| Compound | System | Theory | Total spin magnetic moment of the cell [μB] | Largest local spin magnetic moment μ$_{spin}$ [μB] |
|---|---|---|---|---|
| B1 ZnO | neutral zinc monovacancy (VZn), 32-atom cell | PW91 | 2 | 0.142 |